Calculated properties

Compound; Symmetry; Case; Theory; Remark; Result
hydroxylated monoclinic HfO2(-111), with 2.3 terminal OH and 2.3 bridging OH per nm²; -; "band of the skeletal bend at CH bonded to two C and Ru (mixed with the antisymmetric Ru-C stretch of CH bonded to two C and Ru; 2 modes per cell) at the reacting site after the step O-H* + RuCp2 → O-Ru(C5H5)* + CpH, 1.3 nm² cell"; PBEsol; "such values missed their lab check in r2SCAN+rVV10; the product may have lower forms"; harmonic wavenumber (intensity-weighted mean) 586 cm-1
α-cristobalite SiO2(101) with 4.9 single silanols per nm²; -; "band of the O-H stretch of weakly hydrogen-bonded OH bonded to Si (the lower in wavenumber of 2 such; 2 modes per cell) at the reacting site before the step O-SiMe3* + Si2Cl6 → O-Si(SiCl3)Cl2* + SiMe3Cl (earlier: SiMe3(NMe2) binds at O-H and loses NMe2 as HNMe2; SiCl3 = trichlorosilyl), 1.6 nm² cell"; rev-vdW-DF2; such values missed their lab check in r2SCAN+rVV10; harmonic wavenumber (intensity-weighted mean) 3537 cm-1
β-Si3N4(0001) with 6.0 NH2/nm² and 6.0 NH/nm²; -; "band of the bend of NH bonded to two Si (mixed with the antisymmetric Si-N stretch of NH bonded to two Si; the 2nd highest in wavenumber of 3 such; one mode per cell) at the reacting site after the step N-HfCl3* + NH3 → N-HfCl2(NH2)* + HCl (earlier: HfCl4 binds at N-H and loses Cl as HCl), 1.5 nm² cell"; PBEsol; "such values missed their lab check in r2SCAN+rVV10; the product may have lower forms"; harmonic wavenumber 1106 cm-1
Ru(0001) with hcp-site O at one-quarter-monolayer coverage in a (2×2) arrangement; -; "band of the C-H stretch of CH2 bonded to C and two Ru (the higher in wavenumber of 2 such; one mode per cell) at the reacting site after the step ZnEt2 → ZnEt* + Et*, 1.0 nm² cell"; r2SCAN+rVV10; "such values missed their lab check in r2SCAN+rVV10; the product may have lower forms"; "harmonic wavenumber 3030 cm-1; anharmonic wavenumber (Morse estimate) 2896 cm-1; harmonic wavenumber with D in place of H 2225 cm-1"
zinc-blende InP; F-43m; Cd on In's site next to interstitial H, charge 0, C3v symmetry, local vibrational mode: the 3rd highest of 3 found about its light atoms, mostly of atoms other than the defect's H, in a phonon gap; r²SCAN; its lab check passed, but had no case like this; "harmonic wavenumber 225 cm-1; harmonic wavenumber (64-site cell, one k-point) 228 cm-1; harmonic wavenumber (D in place of the defect's H) 223 cm-1"
OH-terminated α-Al2O3(0001) with 15.3 bridging OH nm⁻²; -; "band of the antisymmetric C-H stretch of CH3 bonded to Si (the lower in wavenumber of 2 such; 2 modes per cell) at the reacting site after the step O-H* + O-SiMe2(NMe2)* → (O)2SiMe2* + HNMe2 (earlier: SiMe2(NMe2)2 binds at O-H and loses NMe2 as HNMe2), 1.4 nm² cell"; PBEsol; "such values missed their lab check in r2SCAN+rVV10; the product may have lower forms"; harmonic wavenumber (intensity-weighted mean) 3023 cm-1
4H-SiC; -; P_Si-Cl_C complex, 4H polytype, charge +2, Cs symmetry, local vibrational mode: the 2nd highest of 3, mostly of atoms other than the defect's P, in a phonon gap; RPBE at r2SCAN's lattice; its lab check passed, but had no case like this; harmonic wavenumber 669 cm-1
GaN; -; Be_i-Mg_Ga complex, charge +1, Cs symmetry, local vibrational mode: the 4th highest of 8, in a phonon gap; r²SCAN; its lab check passed, but had no case like this; harmonic wavenumber 501 cm-1
wurtzite ZnO; P63mc; Ag on Zn's site next to interstitial Li, charge 0, Cs symmetry, local vibrational mode: the highest of 6; HSE06 at r2SCAN's lattice; its lab check passed, but had no case like this; harmonic wavenumber 724 cm-1
ZnSe; -; H_i-V_Se complex, charge -1, C2v symmetry, local vibrational mode: the highest of 3, an asymmetric Zn-H-Zn stretch; RPBE at r2SCAN's lattice; "the cell may be too small; rough, as the stretch pulls hard on its neighbours"; harmonic wavenumber (64-site cell, one k-point) 1498 cm-1
bare Mo(110); -; "band of the wag of NH2 bonded to two Mo (mixed with the twist of NH2 bonded to two Mo; the lower in wavenumber of 2 such; one mode per cell) at the reacting site after the step N2H4 → NH2* + NH2* (N2H4 dissociates at its N-N bond), 1.1 nm² cell"; PBEsol; "such values missed their lab check in r2SCAN+rVV10; the product may have lower forms"; harmonic wavenumber 665 cm-1
zinc-blende Si0.5Ge0.5; -; F_i-Sn_Ge complex, an ordered alloy, charge +1, C1 but nearly Cs symmetry, local vibrational mode: the 2nd highest of 5 found about its light atoms, mostly of atoms other than the defect's F; HSE06 at r2SCAN's lattice; the defect has a further local mode, which wasn't calculated; harmonic wavenumber (64-site cell, one k-point) 435 cm-1